Simulation summary

annealed Si (top layer: 20 nm, P 6×10²⁰/cm³, substrate: In 5×10¹⁷/cm³, anneal: 1250 °C, 0.0035 s) was studied in our DFT code (PBEsol), where its dopant drive-in equals 8.67 nm, its R<sub>s</sub> equals 210 Ω/sq, its junction abruptness equals 0.911 nm/decade and its active dopant conc. (surface) equals 40.5 10¹⁹ cm⁻³. 45 nm of As-doped Si (4×10²⁰ cm⁻³) on B-doped Si (3×10¹⁷ cm⁻³) annealed at 1250 °C for 0.0065 s with 5 times the equilibrium interstitial concentration was studied in VASP (LDA), where its dopant drive-in equals 5.38 nm, its R<sub>s</sub> equals 119 Ω/sq, its junction abruptness equals 0.665 nm/decade and its active dopant conc. (surface) equals 27.0 10¹⁹ cm⁻³. 20 nm of Si with 1×10²¹ cm⁻³ P on 1×10¹⁸ cm⁻³ B, after 0.002 s at 1250 °C was studied in VASP (r²SCAN) with the Fermi model, where its dopant drive-in equals 12.0 nm, its R<sub>s</sub> equals 193 Ω/sq, its junction abruptness equals 1.00 nm/decade and its active dopant conc. (surface) equals 33.8 10¹⁹ cm⁻³.